Calculated properties

Within PBEsol, the band of the rock of CH3 bonded to O (4 modes per cell) at the reacting site after the step O-Hf(OMe)3* + H2S → O-Hf(OMe)2(SH)* + MeOH (earlier: Hf(OMe)4 monomer binds at O-H and loses OMe as MeOH) on α-cristobalite SiO2(101) with 4.9 single silanols per nm² (1.6 nm² cell) (remark: not checked against measurements; the product may have lower forms; rough, from few k-points) is found to have an in-plane infrared intensity Ix + Iy per cell of 130 km/mol.